PBEsol+D3(BJ) predicts that a sheet of In3GaTeSe3 (remark: doubtful: it includes the strain energy of another functional's geometry) has a ΔE_mix vs. isostructural 2D In3GaSe4 and 2D In3GaTe4 of 9.033 meV per atom.